ScGeTe [P4/nmm] by DFT-r2SCAN -> quadrupole coupling size (Ge) 65.7 MHz, highest NQR line (Ge) 10.9 MHz, field gradient Vzz (Te) 13.5 ×10²¹ V/m², field gradient's asymmetry (Te) 0.00
sodium magnesium fluoride [Cmcm] by DFT-r2SCAN -> quadrupole coupling size (Mg) 3.82 MHz, highest NQR line (Mg) 1.11 MHz
LiCa2Zn2P3 [P63/mmc] by DFT-r2SCAN -> quadrupole coupling size (Ca) 0.408 MHz, highest NQR line (Ca) 0.087 MHz, field gradient Vzz (Zn) 0.74 ×10²¹ V/m², field gradient's asymmetry (Zn) 0.00, quadrupole coupling size (Zn) 2.17 MHz, highest NQR line (Zn) 0.651 MHz
Ba2Au4Ge3As [P-4m2] by DFT-r2SCAN -> quadrupole coupling size (As) 77.7 MHz, highest NQR line (As) 38.9 MHz
CuScS2 [R3m] by DFT-r2SCAN -> quadrupole coupling size (Sc) 4.24 MHz, highest NQR line (Sc) 0.910 MHz
ordered In0.125Ga0.75Al0.125 [Amm2] by DFT-r2SCAN -> quadrupole coupling size (Al) 1.51 MHz, highest NQR line (Al) 0.451 MHz
Rb2KPuF6 [C2/m] by r²SCAN+U -> quadrupole coupling size (K) 1.51 MHz, highest NQR line (K) 0.768 MHz
CuAuGa2Te4 [I-42m] by r²SCAN+rVV10 -> quadrupole coupling size (Ga) 3.77 MHz, highest NQR line (Ga) 1.89 MHz, field gradient Vzz (Te) -27.3 ×10²¹ V/m², field gradient's asymmetry (Te) 0.73
LaMnTeO6 [C2/c] by r²SCAN+U -> quadrupole coupling size (Mn) 39.0 MHz, highest NQR line (Mn) 11.3 MHz, field gradient Vzz (Te) 6.04 ×10²¹ V/m², field gradient's asymmetry (Te) 0.19
Sc2MoIr5B2 [P4/mbm] by DFT-r2SCAN -> quadrupole coupling size (Mo) 1.29 MHz, highest NQR line (Mo) 0.387 MHz, field gradient Vzz (B) -0.45 ×10²¹ V/m², field gradient's asymmetry (B) 0.58, quadrupole coupling size (B) 0.437 MHz, highest NQR line (B) 0.231 MHz
HfRuGa5 [P4/mmm] by DFT-r2SCAN -> quadrupole coupling size (Ru) 16.2 MHz, highest NQR line (Ru) 4.85 MHz
NaEuFeH6 [F-43m] by DFT-r2SCAN -> quadrupole coupling size (H) 0.059 MHz, highest NQR line (H) 0.047 MHz
Sc8Ni2Ru [C2/m] by DFT-r2SCAN -> quadrupole coupling size (Ru) 53.7 MHz, highest NQR line (Ru) 15.9 MHz
Sc2Ni2Ge [Immm] by DFT-r2SCAN -> quadrupole coupling size (Ni) 21.1 MHz, highest NQR line (Ni) 10.6 MHz, field gradient Vzz (Ge) 5.55 ×10²¹ V/m², field gradient's asymmetry (Ge) 0.79, quadrupole coupling size (Ge) 26.3 MHz, highest NQR line (Ge) 4.15 MHz
CsKZrSe3 [C2/c] by r²SCAN+rVV10 -> quadrupole coupling size (K) 1.65 MHz, highest NQR line (K) 0.900 MHz, field gradient Vzz (Zr) -3.91 ×10²¹ V/m², field gradient's asymmetry (Zr) 0.43, quadrupole coupling size (Zr) 16.7 MHz, highest NQR line (Zr) 4.83 MHz
Zr6MnS2 [P-62m] by DFT-r2SCAN -> quadrupole coupling size (S) 2.57 MHz, highest NQR line (S) 1.29 MHz
LaNiCuZn2 [Imm2] by DFT-r2SCAN -> quadrupole coupling size (Ni) 11.9 MHz, highest NQR line (Ni) 5.95 MHz, field gradient Vzz (Cu) -1.52 ×10²¹ V/m², field gradient's asymmetry (Cu) 0.16, quadrupole coupling size (Cu) 8.09 MHz, highest NQR line (Cu) 4.06 MHz
SrCu2Ga5 [Immm] by DFT-r2SCAN -> quadrupole coupling size (Cu) 5.92 MHz, highest NQR line (Cu) 3.01 MHz
KSrSbS4 [P21/m] by r²SCAN+rVV10 -> quadrupole coupling size (Sr) 26.8 MHz, highest NQR line (Sr) 4.09 MHz, field gradient Vzz (Sb) -2.81 ×10²¹ V/m², field gradient's asymmetry (Sb) 0.45, quadrupole coupling size (Sb) 36.9 MHz, highest NQR line (Sb) 10.7 MHz
manganese mononitride [P63/mmc] by DFT-r2SCAN -> quadrupole coupling size (N) 0.697 MHz, highest NQR line (N) 0.692 MHz
K2SCl4 [I4/mmm] by r²SCAN+rVV10 -> quadrupole coupling size (S) 83.5 MHz, highest NQR line (S) 41.7 MHz, field gradient Vzz (Cl) 19.3 ×10²¹ V/m², field gradient's asymmetry (Cl) 0.05, quadrupole coupling size (Cl) 38.2 MHz, highest NQR line (Cl) 19.1 MHz
C21H15BrOS [P-1] by r²SCAN+rVV10 -> quadrupole coupling size (S) 45.4 MHz, highest NQR line (S) 24.2 MHz, field gradient Vzz (Br) 72.2 ×10²¹ V/m², field gradient's asymmetry (Br) 0.09, quadrupole coupling size (Br) 539 MHz, highest NQR line (Br) 270 MHz
VNiPt2 [I4/mmm] by DFT-r2SCAN -> quadrupole coupling size (Ni) 14.3 MHz, highest NQR line (Ni) 7.15 MHz
lithium borohydride monoammoniate [Pnma] by r²SCAN+rVV10 -> quadrupole coupling size (B) 0.174 MHz, highest NQR line (B) 0.092 MHz, field gradient Vzz (N) -7.38 ×10²¹ V/m², field gradient's asymmetry (N) 0.02, quadrupole coupling size (N) 3.65 MHz, highest NQR line (N) 2.75 MHz
CaMgTi2O6 [C2/c] by DFT-r2SCAN -> quadrupole coupling size (Mg) 2.99 MHz, highest NQR line (Mg) 0.893 MHz, field gradient Vzz (Ti) 5.05 ×10²¹ V/m², field gradient's asymmetry (Ti) 0.98, quadrupole coupling size (Ti) 30.2 MHz, highest NQR line (Ti) 5.80 MHz
CuZnSi2O6 [C2/c] by r²SCAN+U -> quadrupole coupling size (Zn) 31.2 MHz, highest NQR line (Zn) 9.19 MHz, field gradient Vzz (Si) -2.28 ×10²¹ V/m², field gradient's asymmetry (Si) 0.26
C22H22Cl2S2 [P-1] by r²SCAN+rVV10 -> quadrupole coupling size (Cl) 69.3 MHz, highest NQR line (Cl) 34.8 MHz
americium oxychloride [P4/nmm] by DFT-r2SCAN -> quadrupole coupling size (Cl) 2.03 MHz, highest NQR line (Cl) 1.01 MHz
SrZnHf2N4 [Cmcm] by DFT-r2SCAN -> quadrupole coupling size (Zn) 8.98 MHz, highest NQR line (Zn) 2.52 MHz, field gradient Vzz (Hf) 8.29 ×10²¹ V/m², field gradient's asymmetry (Hf) 0.41, quadrupole coupling size (Hf) 676 MHz, highest NQR line (Hf) 142 MHz
Sr6PdPt [R-3] by DFT-r2SCAN -> quadrupole coupling size (Pd) 21.1 MHz, highest NQR line (Pd) 6.33 MHz
La2ScAgO [P4/mmm] by DFT-r2SCAN -> quadrupole coupling size (Sc) 52.1 MHz, highest NQR line (Sc) 11.2 MHz, field gradient Vzz (Ag) 6.42 ×10²¹ V/m², field gradient's asymmetry (Ag) 0.00, field gradient Vzz (O) -2.57 ×10²¹ V/m², field gradient's asymmetry (O) 0.00
Ca2CuZn [P4/mmm] by DFT-r2SCAN -> quadrupole coupling size (Cu) 4.60 MHz, highest NQR line (Cu) 2.30 MHz, field gradient Vzz (Zn) -0.49 ×10²¹ V/m², field gradient's asymmetry (Zn) 0.00, quadrupole coupling size (Zn) 1.43 MHz, highest NQR line (Zn) 0.430 MHz